B3LYP-D4/C-PCM with no outer waters gives PO₃(OH)²⁻ (aq) (tetrahedral, singlet) a r(P-oxo) of 1.526 Å and a d(P–OH) of 1.671 Å.